First-principles data

Within r2SCAN+rVV10//rev-vdW-DF2, SiH3N(CH3)2 on Mo(111) (remark: the same calculation in rev-vdW-DF2 missed its lab check on binding energies; some starts fell apart, so it may be short-lived) is found to have a Gibbs adsorption energy within the harmonic approximation at 200 °C and 10 Pa of -1.25 eV, a Gibbs adsorption energy within the harmonic approximation at 300 °C and 10 Pa of -0.96 eV and a Gibbs adsorption energy within the harmonic approximation at 400 °C and 10 Pa of -0.69 eV.